{"formula": "TaNbVRu", "sg": "F-43m", "xc": "r²SCAN", "unscreened Drude plasma energy [eV]": 5.06, "lowest-energy plasmon [eV]": 10.88, "solar absorptance at zero transmittance [%]": 36, "visible light transmittance of a 10 nm film [%]": 12, "interband ε_2 averaged over 800–2500 nm": 48}
{"formula": "Cs6AuH5", "sg": "C2/m", "xc": "r²SCAN+rVV10", "E_above_hull [meV per atom]": 37, "E_coh per atom [eV/atom]": 1.95, "crystallographic density D_x [g/cm³]": 4.11, "formation enthalpy with spin-orbit coupling [eV/atom]": -0.257}
{"formula": "Ti4SnPN2", "sg": "P-6m2", "xc": "r²SCAN", "unscreened Drude plasma energy [eV]": 3.86, "smallest principal value of unscreened ħω_p [eV]": 2.32, "lowest-energy plasmon [eV]": 16.64, "Q_LSP (−ε′/ε″) at 633 nm": 0.08, "solar absorptance at zero transmittance [%]": 43, "visible light transmittance of a 10 nm film [%]": 24}
{"formula": "indium beta-alumina (InAl11O17)", "xc": "HSE", "calculated energy gap [eV]": 4.74}
{"formula": "C8H6N4O8", "sg": "P21/c", "xc": "r²SCAN + SOC", "spin-orbit-induced spin splitting in the valence band [meV]": 0.00, "valence-band spin-splitting constant [eV Å]": 0.00, "energy separation of the spin-split conduction bands [meV]": 0.00, "linear spin-splitting coefficient of the conduction band [eV Å]": 0.00}
{"formula": "CaMg3Sn2", "sg": "C2/m", "xc": "r²SCAN", "ρλ along the worst axis [×10⁻¹⁶ Ω m²]": 52.0}
{"formula": "Sr3Pt2O6", "sg": "C2/c", "xc": "r²SCAN", "m_e* (DOS) [mₑ]": 10, "conduction-band effective DOS at 300 K [cm⁻³]": 8.1e+20, "energy offset of the second conduction band from the first [eV]": 0.00, "m_h [mₑ]": 3.4, "hole DOS effective mass [mₑ]": 3.7, "valence band effective density of states N_v at 300 K [cm⁻³]": 1.8e+20}
{"formula": "NbPdAl2", "sg": "P4/mmm", "xc": "r²SCAN", "formation energy per atom [eV/atom]": -0.64}
{"formula": "KLiBiCl5", "sg": "C2/c", "xc": "r²SCAN+rVV10", "Li–Cl nearest-neighbor distance [Å]": 2.33, "Bi–Cl nearest-neighbor distance [Å]": 2.71, "K–Cl nearest-neighbor distance [Å]": 3.06}
{"formula": "Ag2HgGeSe3S", "sg": "Cm", "xc": "r²SCAN+rVV10", "m_e* along b [mₑ]": 0.082, "effective mass of conduction electrons along a direction inclined 16° to the reciprocal lattice vector a* [mₑ]": 0.12, "effective electron mass at 16° to the c direction [mₑ]": 0.17}
{"formula": "Ca2MgO3", "sg": "P-3m1", "xc": "HSE", "calculated smallest valence-to-conduction band separation at the same k-point [eV]": 6.01, "calculated E_g (with SOC) [eV]": 5.72}
{"formula": "Ca3Pd2Sn7", "sg": "Cmmm", "xc": "r²SCAN", "reflectance at 450 nm [%]": 54, "reflectance at 550 nm [%]": 54, "reflectance at 633 nm [%]": 58, "reflectance at 650 nm [%]": 60}